{"compound": "(111)-oriented orthorhombic FeMnF₅ surface", "space_group": "Cmcm, No. 63", "method": "r2SCAN+U", "surface energy per unit area [J/m²]": 0.46}
{"compound": "LaTa2NbN6", "space_group": "P21/c", "method": "r²SCAN", "E_f [eV per atom]": -1.35}
{"compound": "Ru3P4", "space_group": "P21/m", "method": "r2SCAN+rVV10", "max. atomic moment [μ_B]": 0.19, "saturation magnetisation μ_0M_s [T]": 0.00, "absolute spin polarisation at the Fermi level [%]": 0.00, "magnetic energy difference ΔE = E_other − EFM (lowest-energy other order) [meV per magnetic atom]": -4}
{"compound": "magnesioferrite (magnesium ferrite)", "method": "r2SCAN+U", "max. atomic moment [μ_B]": 4.03, "saturation magnetisation μ_0M_s [T]": 0.00, "magnetic energy difference ΔE = E_other − EFM (lowest-energy other order) [meV per magnetic atom]": -2, "lab value": "ordered moment = 3.89 μB (spinel, for Fe, Fe3+ on tetrahedral A site, 14 mol% Mg on A sites, neutron diffraction), saturation magnetisation = 0.145 T (depends on heat treatment)"}